Calculated properties

[B3LYP] Ga₆PAs₂Sb₃ (P1, no. 1): calculated bandgap = 0.61 eV
[PBEsol+SOC] ZnWN2 (P63mc), at 20 GPa: calculated bandgap = 0.00 eV
[HSE06] Na2TlFeO4 (P2/m): calculated bandgap = 2.56 eV
[RS-DDH] Cs2SnF6 (Fm-3m): calculated bandgap = 11.22 eV
[HSE12s] TiTe₃ (P4/mmm, no. 123): calculated bandgap = 0.00 eV
[HSE06] Sc2GaAlN4 (P4mm): calculated bandgap = 1.39 eV
[GAM] Cs2US4 (I4/mmm): calculated bandgap = 0.45 eV
[PBEsol] Mg5S3Se2 (Immm): calculated bandgap = 1.92 eV
[HSE06] ordered In₀.₅Ga₁.₅NAs (P3m1, no. 156): calculated bandgap = 0.00 eV
[rVV10] HfTaNb₂S₈ (C2/m, no. 12): calculated bandgap = 0.00 eV
[LDA] CoCuAuNi₂ (P4mm, no. 99), +0.8% equibiaxial strain in (001): calculated bandgap = 0.00 eV
[PBE0] HfSnO₄ (P4̄m2, no. 115): calculated bandgap = 4.05 eV
[MS0] Sc₅Ge₃ (P6₃/mcm, no. 193), -1.5% equibiaxial strain in (0001): calculated bandgap = 0.00 eV
[LDA] TiGaBr6 (R-3): calculated bandgap = 0.00 eV
[SCAN] CrRu₂MoN₄ (P3̄m1, no. 164): calculated bandgap = 0.00 eV
[HSE06] Ca₂SnO₄ (Pbam, no. 55), +2% equibiaxial strain in (100): calculated bandgap = 4.37 eV [expt.: unstrained Ca2SnO4 (Pbam): band gap 5.05 eV]
[B3PW91] Sb2STe2 (P2/m): calculated bandgap = 0.89 eV
[HSE06] VCu₈ (I4/mmm, no. 139), +3% strain applied along the [001] axis (remark: not the ground state): calculated bandgap = 0.00 eV
[LAK] Ag3NO3Se (R3c), +1% uniaxial strain along [1-100]: calculated bandgap = 1.04 eV
[PBEsol] PdAs₂O₆ (P3̄1m, no. 162), -0.5% equibiaxial strain in (101̄0): calculated bandgap = 0.00 eV
[HSE06] AlB3As4 (R3m), on the lattice of AlB3P4: calculated bandgap = 0.00 eV
[HSE06] Rh3Ni3Cu2Al8 (P4/mmm): calculated bandgap = 0.00 eV
[evGW0@r2SCAN] ordered Ga₀.₆₂₅Al₀.₃₇₅Te₀.₃₇₅Se₀.₆₂₅ (P3m1, no. 156), under an applied pressure of 1 GPa: calculated bandgap = 1.36 eV
[HSE06] Cs2YbBrCl3 (Cmme) (remark: 4f levels left out): calculated bandgap = 5.83 eV
[PBEsol] Sr₅CaO₆ (C2/m, no. 12), -2% equibiaxial strain in (010): calculated bandgap = 3.07 eV
[HSE06] Ge2SeTe (Pmn21), +2.4% biaxial strain in the (010) plane, other dimensions held: calculated bandgap = 1.17 eV
[B1WC] BaMgAg₂Nb₂O₈ (P3̄, no. 147), constrained to the BaMgAg₂As₂O₈ lattice: calculated bandgap = 3.86 eV
[HSE06] Ba₂Pt₃AgSn₄ (P4̄m2, no. 115): calculated bandgap = 0.00 eV
[r2SCAN] Au₃BiTe₄ (C2/m, no. 12): calculated bandgap = 0.00 eV
[rev-vdW-DF2] Sb₄Se₃ (R3̄m, no. 166), (0001) biaxial strain, ε∥ = +3%, ε⊥ = 0: calculated bandgap = 0.00 eV
[WC] ZnInPO (Pmc2₁, no. 26), -1.5% strain applied along the [100] axis: calculated bandgap = 0.00 eV
[HSE06] Mg3ZnSe3Te (Pmm2): calculated bandgap = 2.58 eV